We ran PBE0-D3(BJ) on r2SCAN+rVV10 geometries on one Ar atom in amorphous SiO2 of ordinary density, built by bond switching (remark: the same calculation in r2SCAN+rVV10 missed its lab check on average over such films; the glass is a bond-switching model) and found that its 5-cell median of the bottleneck energy on the easiest permeation path through the glass, relative to the permeant in vacuum is 1.03 eV and its diffusion energy barrier ΔE_diff (top of the easiest pathway through the glass, with the lowest-energy site as zero), median value for 5 cells is 1.15 eV.